* K$_{2}$AgAuS$_{2}$(010) surface [C2/m, #12], 9.5 Å thick: HSE06 calculated bandgap 2.97 eV
* Cu$_{2}$HgSiS$_{3}$Se [Cm, #8]: PBEsol bulk modulus B 80 GPa
* PbSnS$_{2}$(010) surface [C2/m, #12], 4.1 Å thick: HISS+SOC (remark: doubtful: it includes the strain energy of another functional's geometry) specific surface energy 0.07 J m⁻²
* LiAuH$_{2}$(11$\bar{2}$0) surface [R$\bar{3}$m, #166], 11.0 Å thick: sX-LDA IP 5.57 eV